crystal & symmetry & case & functional & remark & result \\
\hline
rhombohedral BaTiO3 & R3m & Au on Ti's site & r2SCAN with HSE06 band edges & spin-orbit coupling matters here, and is left out; less sure for a partly filled d or f shell; the host's gap is unsure & E(1-/2-) - E_VBM 2.33 eV; E_CBM - E(1-/2-) 1.63 eV; E(2-/3-) - E_VBM 2.85 eV; E_CBM - E(2-/3-) 1.11 eV \\
alpha-Al2O3 & R-3c & La on Al's site next to Zr on Al's site, in its lowest form at each charge & r²SCAN & not checked against measurements & E(1+/0) - E_VBM 5.31 eV; pressure coefficient of the (+1/0) charge transition level with respect to the valence band edge 11 meV/GPa; d(EC − ET)/dp, +1/0 level 38 meV/GPa \\